Computed values

Formula  Space group  System  Functional  Result
scandium iodide (ScI3)  P6_3/m, hexagonal  started as P63/m  DSH  calculated band gap E_g 3.9 eV
NiPt5Cu4  P4/mmm  -  r²SCAN  magnetic moment per atom 0.2 μB per atom